Simulation summary

Within r2SCAN, W replacing Mn (next to 3 Hf, 6 Mn and 3 Ti) in HfTi₂Mn₈Zn in #156 (12.5% W substitution) is found to have a DOS within ~0.4 eV of E_F of 0.999 states/eV per atom.

Within PET-OMat-S (machine-learned potential), a neutral vacant Ba site (site 1 of 3) in Ba₅Sr₄Ca₄ in #2 (26-atom cell, μ_i = μ_i(pure element)) is found to have a formation energy of 0.77 eV.

Br replacing S (site 3 of 3) in a sheet of N₂S₃Cl₂ (1 out of 15) was studied in LDA, where its calculated energy separation between the highest filled and lowest empty states equals 0.448 eV.

A (11-20)-oriented surface of AgMnSe₂ in #160 (thickness t = 3.7 Å) was studied in LDA (remark: not the ground state), where its DOS within ~0.2 eV of E_F equals 0.498 states/eV per atom, its spin polarisation near the Fermi level equals -35.40 % and its maximum local spin moment equals 3.359 μ_B.